{"formula": "free-standing Hf0.5Zr0.5O2 slab (parent phase: antipolar orthorhombic Pbca, orientation: (001), cation layers: 6)", "case": "hkl for a, b, c = 10.0, 5.2, 5.1 Å, Hf and Zr on alternating planes, no adsorbates, 1 Sr_Hf and 1 V_O in each 53 Å² surface cell, dopants in cation layer 1", "xc": "r2SCAN on r2SCAN+rVV10 geometries", "remark": "the same calculation in r2SCAN+rVV10 missed its lab check; the doped film is only metastable with the dopants in the middle; includes a rearrangement of a face with the dopants in the middle", "segregation energy from the film center, negative if favorable [eV per Sr]": -2.223}